Simulation summary

ZrTi2Se6 (C2/m), sheet, 2 layers by rVV10 -> work function 5.5 eV
orthorhombic HfTi5In6 (Immm), (0 0 1) face, 19.0 Å thick layer by PBEsol -> calculated band gap 0.0 eV
In4GaAl3N8 (Cm), neutral Al vacancy (site 2 of 3), 32-atom cell by r2SCAN (remark: doubtful: the cell, or its vacuum, may be too small for this result) -> mean outward shift of the defect site's first shell of neighbours 0.467 Å, largest shift of a host atom 0.881 Å
rhombohedral SrMgNiGa (R3m) by r2SCAN -> formation energy -0.2 eV per atom
SrAl4Ga2 (Pmm2) by r2SCAN (remark: doubtful: the cell and its end members may not have kept one structure) -> energy of mixing from SrGa6 and SrAl6 in the P4/mmm structure -33.30 meV/atom
Pt2AuZn3 (P4/mmm), (110) surface, 6.0 Å film by PET-OMat-S (machine-learned potential) -> surface energy 1.2 J/m²
tetragonal NbAu4Ag (P4/mmm), (1 1 0) face, 6.1 Å thick layer by PBEsol -> density of states within about 0.2 eV of the Fermi level 0.620 states/eV per atom
Sc2InN3 (P4/nmm), (100) surface, 6.4 Å film by r2SCAN -> ionization potential 3.6 eV